Task: estimate the PBEsol result for a gallium atom occupying a silicon lattice site (GaSi) (site 2 of 4) in Mo3Ti4HfSi8 (Pmm2, No. 25) (substitution level 1/16).
Answer: energy of substitution 0.34 eV

Task: estimate the PBEsol result for a zinc atom occupying a molybdenum lattice site (ZnMo) in tetragonal strontium molybdate(VI) (substitution level 1/8).
Answer: net magnetic moment of the simulation cell (spin only) 4 μB and maximum site-projected spin moment 0.740 μB